Calculated properties

RbSiH2 (C2, monoclinic) by r²SCAN -> formation energy per atom -0.17 eV atom⁻¹
BaNiF6 (R-3) by GGA-PBEsol -> formation energy per atom -2.45 eV atom⁻¹
Ba4SbBr5 (Immm) by vdW-DF-cx -> formation energy per atom -2.27 eV atom⁻¹
Y2ZnIn3 (Cm, monoclinic) by SevenNet-0 (machine-learned potential) -> formation energy per atom -0.47 eV atom⁻¹
LiCO3 (R-3c, rhombohedral) by GGA-PBEsol -> formation energy per atom -1.42 eV atom⁻¹
Sc2AsTe (P6_3/mmc, hexagonal) by AM05 (remark: doubtful: it includes the strain energy of another functional's geometry) -> formation energy per atom -1.40 eV atom⁻¹
Ti2Ru2C3N (Cmmm, orthorhombic) by r²SCAN -> formation energy per atom -0.27 eV atom⁻¹
Cr3Co4Ge2 (P-3m1, trigonal) by PET-OMat-S (machine-learned potential) -> formation energy per atom -0.04 eV atom⁻¹
ZnHgSe2 (Cmmm, orthorhombic) by r²SCAN -> formation energy per atom -0.49 eV atom⁻¹
Ba5Ca3Cd2 (P1, triclinic) by optB88-vdW (remark: doubtful: it includes the strain energy of another functional's geometry) -> formation energy per atom -0.12 eV atom⁻¹
Sr6S5Se (C2/m) by r²SCAN -> formation energy per atom -2.47 eV atom⁻¹
Rh2CuAl2 (P3m1, trigonal) by HSE -> formation energy per atom -0.66 eV atom⁻¹
ZrTaNb2Ge2 (P4mm) by LAK (remark: doubtful: it includes the strain energy of another functional's geometry) -> formation energy per atom -0.48 eV atom⁻¹
Al5N3As2 (Cm, monoclinic) by GGA-PBEsol -> formation energy per atom -0.78 eV atom⁻¹
In3AlGa2Sb6 (P31m, trigonal) by PET-MAD-S 1.6 (machine-learned potential) -> formation energy per atom -0.21 eV atom⁻¹
RaAu2I6 (I4/mmm, tetragonal) by HSE (remark: doubtful: it includes the strain energy of another functional's geometry) -> formation energy per atom -0.70 eV atom⁻¹
MgCdZnTe3 (P6_3mc, hexagonal) by r²SCAN -> formation energy per atom -0.71 eV atom⁻¹
Al5InSbAs5 (Cm, monoclinic) by r2SCAN+SOC (remark: doubtful: it includes the strain energy of another functional's geometry) -> formation energy per atom -0.26 eV atom⁻¹
Mg3Zn5Ge4 (P-43m, cubic) by HSE -> formation energy per atom -0.09 eV atom⁻¹
Zn2ZrO4 (Pbam, orthorhombic) by r²SCAN -> formation energy per atom -2.44 eV atom⁻¹
Au2GeSe3 (Cc, monoclinic) by GGA-PBEsol -> formation energy per atom -0.07 eV atom⁻¹
RbYTe2 (R3m, rhombohedral) by optB88-vdW (remark: doubtful: it includes the strain energy of another functional's geometry) -> formation energy per atom -1.48 eV atom⁻¹
GaAsO4 (I-4, tetragonal) by GGA-PBEsol -> formation energy per atom -1.47 eV atom⁻¹; vs observed: GaAsO4 (P3121): formation enthalpy = -240.6 kcal/mol (298 K)
MgCd2S3 (Immm, orthorhombic) by LDA -> formation energy per atom -0.92 eV atom⁻¹